formula; space group; system; theory; result
O6Sr2TaYb; P21/c; (0 1 0) surface, top layer O, then O and SrO; r2SCAN; outer atoms move out from slab middle (O) -0.36 Å
Bi2GeTe4; R-3m; paired Bi-on-Ge and Ge-on-Bi antisites, charge: 0; r2SCAN+rVV10; energy to exchange two nearby atoms 0.14 eV
BaMn2O5Y; P4/nmm; neutral missing yttrium atom (VY), μ_Y at the Y-rich limit; r2SCAN+U; formation energy 8.25 eV
wolframite-type scandium orthotantalate; -; (0 1 0) surface, top layer 2 O, then Sc; r2SCAN; outer atoms move out from slab middle (O) 0.02 Å